First-principles data

ωB97X-D3(BJ) predicts that gaseous H2O2⁺ (doublet, cation of: hydrogen peroxide) has a Hirshfeld charge on each OH group of 0.5 e and a Hirshfeld spin population per OH group of 0.50.